Task: estimate the r²SCAN+rVV10 result for Cs2Cu2HgSeS2 [Cmcm].
Answer: volume per atom 30.4 Å^3/atom